{"formula": "the aqueous cleavage of the Si-O bond of SiF3-OAl(OH)3⁻ (a cluster model of a silicate of Al) by F⁻", "case": "3 further explicit waters, etchant at 1 mol/L, associative path", "xc": "ωB97M-V/C-PCM//B3LYP-D4", "remark": "this method missed its lab check; continuum solvation is poor at so high a charge; includes the metal's uptake of water; the metal may hold too few waters; forms with a further bridge, which can be much lower, were left out", "ΔG(TS4) vs. separated reactants (Si–O cleavage, 25 °C) [kJ/mol]": 35.5, "ΔG of the product complex vs. separated reactants (25 °C) [kJ/mol]": 8.5}
{"formula": "the aqueous cleavage of the Si-O bond of SiF3-OSiH3 (a cluster model of SiO2) by HF2⁻", "case": "6 further explicit waters, etchant at 1 mol/L, associative path", "xc": "ωB97M-V/SMD//B3LYP-D4", "remark": "this method missed its lab check", "ΔG(TS4) vs. separated reactants (Si–O cleavage, 25 °C) [kJ/mol]": -19.2, "ΔG of the product complex vs. separated reactants (25 °C) [kJ/mol]": -24.0}